First-principles data

bare Cu(111), reaction 2 CH3SO3* → C2H6SO3* + SO3* at a full inhibitor layer of methanesulfonic acid (bound by MeSO3H → CH3SO3* + ½ H2; 5.4 per nm²), 1.48 nm² cell by r2SCAN+rVV10 → d$_{TS}$(S–C) of the bond cleaved in the reaction 2.46 Å, lower bound on the saddle-point imaginary frequency 530 1/cm
TiN (100), bare, reaction C4H9S* → C4H9* + S* at a full inhibitor layer of butanethiol (bound by BuSH → C4H9S* + ½ H2; 5.6 per nm²), 1.78 nm² cell by r2SCAN+rVV10 → d$_{TS}$(S–C) of the bond cleaved in the reaction 2.91 Å, lower bound on the saddle-point imaginary frequency 451 1/cm
clean Mo(110), reaction C2H5S* → C2H5* + S* at a full inhibitor layer of diethyl sulfide (bound by Et2S → C2H5S* + C2H5*; 2.6 per nm²), 1.54 nm² cell by r2SCAN+rVV10 (remark: other bonds change too; the reference surface relaxed to a lower form) → d$_{TS}$(S–C) of the bond cleaved in the reaction 2.26 Å, lower bound on the saddle-point imaginary frequency 380 1/cm, zero-point correction to the energy barrier (ΔZPE‡) -0.05 eV